Within r²SCAN ΔSCF, F on S's site next to O on S's site in 2H-MoS2 (P63/mmc) (2H polytype, at the measured lattice, charge +1, atom: Mo with 1 O at 2.04 Å, 1 F at 2.22 Å and 4 S at 2.38 Å, 2.0 Å from the defect) (remark: such values missed their lab check, which had only other elements) is found to have a Mo 3d binding energy shift with respect to the pristine bulk of 0.94 eV, a Mo 3d initial-state CLS vs. defect-free bulk of 1.02 eV and a final-state relaxation contribution to the Mo 3d BE shift from the perfect-lattice value of -0.08 eV. Within RPBE//rev-vdW-DF2, IrF* dissociation to Ir* + F* at the Al/Ir-terminated IrAl(110) surface is found to have an intrinsic activation energy of the surface step, from the adsorbed reactant of 1.16 eV. Ta monovacancy in a-TaN (avg. over sites) was studied in PBEsol on r²SCAN geometries (remark: not checked against measurements; a learned potential made the glass; sites were chosen for an easy hop of the host's atom), where its activation barrier for an adjacent Ta atom to fill the vacancy equals 1.63 eV. Within transition-state theory on ωB97M-V//r²SCAN+rVV10, the reaction GaCl3(g) + H* → GaCl2* + HCl(g) (exchange with a surface group; the two bonds swap partners) at a surface Si atom on Si(001)-(2×1)-H surface (2.36 nm² surface cell) (remark: not checked against measurements) is found to have a log10 of the number of barrier crossings per second per free site from the gas at 1 Torr, 400 °C of -4.1, a log10 of the number of barrier crossings per second per free site from the gas at 1 Torr, 600 °C of -2.6, a log10 of the number of barrier crossings per second per free site from the gas at 1 Torr, 800 °C of -1.6, a log10 of the number of barrier crossings per second per free site from the gas at 1 Torr, 1000 °C of -0.8, a log₁₀ of the first-order rate constant for reaction from the adsorbed state, in s⁻¹, at 400 °C of 2.4 and a log₁₀ of the first-order rate constant for reaction from the adsorbed state, in s⁻¹, at 600 °C of 4.8.